Computed values

Al(EtCp) adsorbed on Al-terminated NiAl(100) by rev-vdW-DF2 (remark: this method missed its lab check; an adsorbate's ring lies on the surface, and has nearly left its metal) → adsorption energy (negative if bound) -2.63 eV, formation energy (against Al(s), CH4(g) and H2(g)) 5.22 eV
(101) surface of α-cristobalite SiO₂ with a single-silanol density of 4.9 nm⁻², etch step (*CH2)2(*O)SiF + H2O(g) → (*CH2)2SiF(OH) + *OH (H2O breaking the Si-O back bond; CH2 in place of two of the site's O neighbours), 1.63 nm² cell by r2SCAN+rVV10 → Si-O distance at the transition state (a bond that the reaction forms) 1.83 Å, O-H distance at the transition state (a bond that the reaction forms) 1.31 Å, O-H distance at the transition state (a bond that the reaction breaks) 1.13 Å, Si-O distance at the transition state (a bond that the reaction breaks) 2.03 Å, lower bound on the transition state's imaginary frequency 725 cm-1
amorphous In-Zn-O with In:Zn = 5:1, O atom (neighbours Zn at 1.99 Å (which has 4 O), In at 2.17 Å (6 O), In at 2.22 Å (5 O), In at 2.23 Å (6 O)), defect-free, quenched sample 3, 1 eV broadening, energy scale calibrated to ZnO's measured peak by LAK with a full core hole on r2SCAN geometries (remark: such values missed their lab check; a learned potential made the glass) → onset of the O K-edge absorption (where the cross-section reaches 0.25 Mb) 531.59 eV, centroid of the O K-edge absorption (over 528 to 548 eV) 538.22 eV, peak energy of the O K-edge absorption (1st of 3 peaks) 533.8 eV, peak energy of the O K-edge absorption (2nd of 3 peaks) 536.6 eV, peak energy of the O K-edge absorption (3rd of 3 peaks) 538.5 eV
OH-terminated anatase TiO₂(001) (4.7 terminal OH nm⁻²), surface O atom (bonded to Ti, and to Ti of the adsorbate; accepting an H bond from O; 0.1 Å above the adsorbate-free surface's top heavy atom) beside the adsorbed product of the step O-H* + Ti(NEtMe)4 → O-Ti(NEtMe)3* + HNEtMe, coverage 0.78 per nm² by r2SCAN+rVV10 (remark: the real surface's full reconstruction is left out; the product may have lower forms) → bond length O-Ti 1.78 Å, bond length O-Ti (to the adsorbate) 1.97 Å, hydrogen-bond length from H to its acceptor (accepted from O) 1.58 Å
Al(111) (clean surface), ordered monolayer of the thiol C12H23F3S (R-SH → RS* + ½ H2, R = 12,12,12-trifluorododecyl), 3.63 molecules per nm², 1 per cell by r2SCAN+rVV10 on rev-vdW-DF2 geometries (remark: this kind of calculation missed its lab check; such changes were mostly too negative; a thicker slab binds a little more weakly) → change in work function on coating 0.14 eV
W on the Si site at the (101) twin boundary in MnP-type NiSi, one solute atom per 1.01 nm² by RPBE (remark: not checked against measurements; the fracture surfaces are metastable; may depend strongly on the coverage) → Rice-Wang change in the work of separation per solute atom (negative if embrittling) (solute left where the cleavage finds it) 0.19 eV
Si(111), with one OH on each top Si atom, ordered monolayer of the silanetriol C8H20O3Si (O-H* + R-Si(OH)3 → O-Si(OH)2R* + H2O, R = octyl), 3.91 molecules per nm², 2 per cell by optB88-vdW on rev-vdW-DF2 geometries (remark: this kind of calculation missed its lab check; such changes were mostly too negative; the silanes aren't cross-linked) → change in work function on coating (the step in the vacuum level, with no band bending) 0.56 eV
amorphous phase of In-Ga-Zn-O with 3:1:1 cation stoichiometry, Ga atom (bonded to 4 O; 3.21 Å from the defect) at interstitial H (charge -1; as a hydroxyl; nearest metals In at 2.4 Å, In at 2.7 Å, In at 2.7 Å, In at 3.0 Å and Ga at 3.2 Å) by HSE06 on r2SCAN geometries (remark: such values missed their lab check; a learned potential made the glass; the structure isn't a minimum in HSE06; it may ionize in a larger cell; metals trap two of the electrons, and in HSE06 such forms are almost never as stable as charge +1; the sign means little, as η is near 1) → quadrupole coupling C_Q of ⁷¹Ga -20.6 MHz
reaction Co(tmeda)Cl2* → Co(CH3N(CH3)CH2CHN(CH3)CH3)Cl2* + H* on Si-terminated CoSi2(111) precovered with 8.1 H per nm², 1.49 nm² cell, tmeda: tetramethylethylenediamine by optB88-vdW//rev-vdW-DF2 (remark: the same calculation in rev-vdW-DF2 missed its lab check on clean surfaces' barriers; an adsorbed state may be short-lived; it may split as it lands; the layer has a lower arrangement that the search missed; the barrier may be too low, as DFT didn't follow the whole path) → activation barrier from the adsorbed reactant 2.00 eV
amorphous GeSe, reaction Ge-Ge + H2 → Ge-H + H-Ge of one molecule with one Ge-Ge bond, at one 2.7 Å bond picked for a low transition state, with the attacked Ge bonded to 3 Se and 1 Ge, and the leaving Ge to 2 Se and 2 Ge at angles of 101°, 113° and 127° to the bond, with the molecule beside it, before it reacts by r2SCAN+rVV10 (remark: a learned potential made the glass; other bonds change too) → distance from the attacked Ge to the leaving Ge 2.73 Å, distance from the attacked Ge to the molecule's attacking H 2.83 Å, distance from the molecule's attacking H to the transferred H 0.76 Å, distance from the leaving Ge to the transferred H 2.84 Å
amorphous In-Ga-Zn oxide (In:Ga:Zn = 2:1:2), H atom (neighbours Ga at 1.68 Å (which has 4 O), Ga at 1.89 Å (4 O); nearest O at 2.56 and 2.60 Å) at an O vacancy holding one H (charge 0; as H on metal; the missing O was bonded to 2 In and 1 Ga; nearest metals Ga at 1.6 Å, In at 1.7 Å, Ga at 3.3 Å, In at 3.4 Å and Zn at 3.5 Å) by LAK on r2SCAN geometries (remark: not checked against measurements; a learned potential made the glass; it may ionize in a larger cell; this form is never the stable one in HSE06) → isotropic ¹H hyperfine coupling 93 MHz, principal ¹H hyperfine value (smallest in size) 89.0 MHz, principal ¹H hyperfine value (middle in size) 89.0 MHz, principal ¹H hyperfine value (largest in size) 99.0 MHz
wurtzite AlN (P63mc), Li on Al's site next to Y on Al's site, in its lowest form at each charge by r²SCAN (remark: not checked against measurements) → transition level above valence band (-1/-2) 1.49 eV, pressure coefficient of the transition level's height above the valence band (-1/-2) 10 meV/GPa, pressure coefficient of the transition level's depth below the conduction band (-1/-2) 32 meV/GPa
HCN* → CH* + N* on the Sc/Si-terminated ScSi(010) surface (lattice constants c < a < b) by rev-vdW-DF2 (remark: not checked against measurements) → reaction energy (each species adsorbed separately) -0.19 eV
c-[CCHCHCHCH]* + O* → c-[CCCHCHCH]* + OH* on Rh(100) by optB88-vdW//rev-vdW-DF2 (remark: not checked against measurements) → reaction energy (each species adsorbed separately) 0.08 eV
V₂N (P3̄1m), interstitial titanium (Tiᵢ) diffusion by optB86b-vdW on r2SCAN geometries (remark: not checked against measurements) → energy of the true interstitial above the lowest form, where it takes a host atom's site 0.74 eV
amorphous Ga-Zn oxide (Ga:Zn = 1:2), O atom (bonded to 2 Ga and 2 Zn; 2.65 Å from the defect) at an O vacancy with one H 2.1 Å away (charge +1; as H on metal; the missing O was bonded to 3 Ga; the metals nearest to the vacant site are Ga at 1.9 Å, Ga at 2.2 Å, Ga at 2.4 Å, Zn at 2.6 Å and Zn at 2.7 Å) by LAK on r2SCAN geometries (remark: such values missed their lab check; a learned potential made the glass) → quadrupole coupling C_Q of ¹⁷O -2.22 MHz